DFT results

We ran SCAN on tetragonal Ge2 Se1 Te1 (P4/mmm) (remark: doubtful: it includes the strain energy of another functional's geometry) and found that its mixing energy relative to GeTe and GeSe in the Fm$\bar{3}$m structure is 31.25 meV per atom.

We ran SevenNet-0 (machine-learned potential) on cubic Mo1 Nb2 W1 (Fm$\bar{3}$m) and found that its polycrystalline longitudinal sound velocity is 5.018 km s⁻¹, its transverse sound velocity v$_{t}$ of the polycrystalline aggregate is 1.812 km s⁻¹ and its Debye temperature from elastic constants is 238.2 K.

We ran r2SCAN on the point defect $\mathrm{Va_{Cr}}^{×}$ in orthorhombic Cr1 Ir5 Mo2 (Amm2) (32-atom cell) and found that its average outward displacement of the defect's nearest neighbors is 0.003 Å and its maximum host-atom displacement is 0.082 Å.

We ran PBEsol on cubic H6 K1 Li1 Na1 Rh1 (F$\bar{4}$3m) and found that its electron effective mass is 0.64 m0.

When a (001) slab of monoclinic potassium dichloroiodate (C2/c) (4.3 Å film) is calculated with r2SCAN+D3(BJ)-ATM+SOC, the ionization potential (IP) is 6.59 eV.

We ran PET-OMAD-S (machine-learned potential) on orthorhombic Al7 Au16 Ge1 (Cmmm) (middle pair) and found that its defect–defect interaction energy (negative if attractive) is -0.024 eV.

When the point defect $\mathrm{O_{i}}^{×}$ in trigonal As1 Mn1 O6 Sr1 (P312) (27-atom cell) is calculated with r2SCAN, the maximum host-atom displacement is 1.267 Å.

We ran HSE06 on Sc15Mo3N16F2 (C2) (middle pair) (remark: doubtful: it includes the strain energy of another functional's geometry) and found that its defect–defect interaction energy (negative if attractive) is 1.330 eV.

We ran vdW-DF2 on tetragonal Co4 Fe4 Ni5 (I4/m) and found that its density of states N(E) averaged over approximately E$_{F}$ ± 0.4 eV is 1.013 states/eV per atom, its near-E$_{F}$ spin polarization is -52.28 % and its highest spin magnetic moment among all atomic sites is 2.611 μB.

When tetragonal Ag1 Cu1 In2 Te4 (I$\bar{4}$2m) is calculated with PBEsol, the average volume per atom is 31.3 Å3/atom.

When triclinic Hf2 Sc8 Zr1 (P$\bar{1}$) is calculated with PBEsol (remark: doubtful: it relaxed to a cell whose proportions differ from the given one's by over 8%), the incompressibility is 66 GPa.

We ran MS-PBEl on the point defect $\mathrm{Bi_{Si}}$ (site 4 of 5) in orthorhombic C7 Si5 (Pmm2) (1 in 20) (remark: doubtful: it includes the strain energy of another functional's geometry) and found that its substitutional energy is 6.91 eV.

When SrInBi2 (P4/mmm) is calculated with GAM, the density of states N(E) averaged over approximately E$_{F}$ ± 0.4 eV is 0.512 states/eV per atom.

We ran HSE06 on Pb substituting for Cu in Cu2CdGeS3Te (Cm) (1 in 8) and found that its theoretical widest gap in the density of states around E$_{F}$ is 1.095 eV and its theoretical occupied-unoccupied gap is 0.000 eV.

When a (11$\bar{2}$0) slab of trigonal As2 Yb1 Zn2 (P$\bar{3}$m1) (6.2 Å film) is calculated with HSE06 (remark: doubtful: it includes the strain energy of another functional's geometry), the surface energy is 0.76 J/m^2.

When a (010) slab of orthorhombic Ag1 Cu3 Ru2 (Amm2) (7.5 Å film) is calculated with PBEsol, the electron work function is 4.62 eV.

We ran PET-OMAD-S (machine-learned potential) on a (11$\bar{2}$0) slab of trigonal Ag2 Bi1 P1 Sr2 (P3m1) (4.6 Å film) and found that its surface energy is 0.58 J/m^2.

We ran r2SCAN+rVV10 on Mn substituting for Cu in Cu2ZnSnSe4 (I-42m) (1 in 8) and found that its substitutional energy is -0.52 eV.

We ran PBEsol on a (110) slab of tetragonal Ta3 V1 W2 (P4/mmm) (6.8 Å film) and found that its density of states N(E) averaged over approximately E$_{F}$ ± 0.2 eV is 1.131 states/eV per atom.

When a nanosheet of monoclinic Hf1 Pt4 S2 Se8 (Cm) (1 layer) is calculated with HSE06+D3(BJ), the electron affinity χ is 4.38 eV.

We ran vdW-DF2 on a (010) slab of orthorhombic Cd1 Te3 Zn2 (Imm2) (6.6 Å film) and found that its ionization potential (IP) is 5.51 eV.

We ran HSE06 on a film, in (0001) orientation, of Ni3 Rh2 (about 10 Å thick ({111} on the underlying cubic axes), with Cu for the outermost Ni) and found that its theoretical bandgap energy is 0.00 eV.

When orthorhombic B2 Co1 Ni1 (Pmc2$_{1}$) is calculated with r2SCAN, the density ρ is 7.463 g/cm^3, the mean distance to the closest neighbouring atom is 1.939 Å, the unit cell dimension a is 2.967 Å, the lattice constant b is 3.877 Å, the length of lattice vector c is 5.387 Å and the mean Co–neighbor distance (7 nearest neighbors) is 2.118 Å.

When a (001) slab of tetragonal Ni4 P2 Yb1 (P4$_{2}$/mnm) (5.3 Å film) is calculated with r2SCAN (remark: doubtful), the density of states N(E) averaged over approximately E$_{F}$ ± 0.2 eV is 1.131 states/eV per atom.

We ran PET-OMat-S (machine-learned potential) on a neutral H interstitial in Pd4GeSe8 (R-3m) (26-atom cell, from the pure elements) and found that its defect formation enthalpy ΔH$_{f}$ is 0.35 eV.

When a neutral Ni-on-Co antisite (next to 5 Co, 3 Ge, 3 Ni and 2 Si) in Co3NiSiGe (Pmn21) (24-atom cell, from the pure elements) is calculated with r2SCAN, the defect formation enthalpy ΔH$_{f}$ is -0.20 eV.

We ran r2SCAN on a (100) slab of orthorhombic As1 Ga2 In3 Sb4 (Imm2) (4.4 Å film) and found that its theoretical bandgap energy is 1.05 eV.

We ran r2SCAN+D3(BJ) on a nanosheet of monoclinic Bi1 In1 S1 (C2/m) (5 layers) and found that its electron affinity χ is 3.99 eV.

We ran TM on orthorhombic Hf2 Sn1 (Cmcm) and found that its density of states N(E) averaged over approximately E$_{F}$ ± 0.4 eV is 0.631 states/eV per atom.

We ran SevenNet-0 (machine-learned potential) on trigonal Ge1 O6 W1 Zn1 (P$\bar{3}$1c) and found that its incompressibility is 186 GPa.

We ran r2SCAN on a (001) slab of orthorhombic Cr1 W1 (Imma) (8.5 Å film) and found that its electron work function is 4.85 eV.

When the point defect $\mathrm{Au_{Ir}}$ (site 1 of 3) in tetragonal Ge3 Ir4 La2 Ni1 (P$\bar{4}$m2) (1 in 12) is calculated with r2SCAN, the unit cell dimension a is 4.217 Å, the length of lattice vector c is 10.37 Å, the mean dopant-site bond length (CN = 4) is 2.608 Å and the volumetric strain based on volume per atom is 0.868 %.